DFT results

* ZnSiN2 (space group R3m), at 10 GPa: PBEsol on HSE06 bands + SOC directionally averaged electron mobility at 300 K 314.3 cm²/Vs, ab-plane electron mobility μ_e at T = 300 K 352.7 cm²/Vs, mobility of electrons parallel to the c axis at T = 300 K 237.4 cm²/Vs
* TaAu3Zn2 (space group P4/mmm, No. 123): PBEsol min. optical phonon freq. at Γ (imag. as negative) 46.71 1/cm, 300 K lattice-scattering resistivity in the basal plane 9.181 μΩ·cm, c-axis electron-phonon resistivity at 300 K 18.72 μΩ·cm, λ 0.398, electron mean free path λ (300 K) 9.594 nm
* Na2SrPbI6 (space group R3, No. 146): PBEsol hole effective mass m_h* harmonically averaged over directions 1.619 m_e, G_Hill 5.02 GPa, Young's modulus E in the Hill approximation 13.61 GPa, c11 21.12 GPa, c12 12.31 GPa
* AgInGa4TeS3Se4 (space group Cm, No. 8): r2SCAN+D4 E_form -0.6 eV atom⁻¹
* Li5CuO4 (space group C2/m, No. 12), -1% equibiaxial strain in (100): r2SCAN cell volume per atom 9 Å³/atom
* Bi3S3O2 (space group I4/mmm, No. 139), +1.6% equibiaxial strain in (001): PET-OMat-S+D3(BJ) (machine-learned potential) (remark: without LO-TO splitting) highest optical phonon frequency at Γ 518 1/cm
* LiCaP (space group P-6m2): PBEsol cell volume per atom 19 Å³/atom
* CuAlSn2O6 (space group R3, No. 146): OFR2 E_form -1.7 eV atom⁻¹
* Mg2SnZnO4 (space group Pmm2, No. 25): RS-DDH computed energy gap 2.1 eV
* HgGa4P4S (space group R3m, No. 160): PBEsol computed energy gap 1.2 eV
* CoPd3 (space group P4/mmm, No. 123), +1% equibiaxial strain in (001): PBEsol (remark: without LO-TO splitting) highest optical phonon frequency at Γ 250 1/cm
* ScNi2Al (space group P4/mmm): HSE06 (remark: doubtful: it includes the strain energy of another functional's geometry) E_form -0.6 eV atom⁻¹